DFT results

r2SCAN+rVV10 gives a Si dangling bond (backed by two O and one Si) near the interface of SiO2 on Si(110) (1.4 Å into the amorphous SiO2 from interface 1, total charge 0, reaction: Si-H + H′2 → Si-H′ + HH′) (remark: one path at one site in one model; the same calculation in HSE06 missed its lab check) a barrier for the forward reaction of 1.93 eV, a reverse activation energy of 2.37 eV and a reaction energy of -0.44 eV.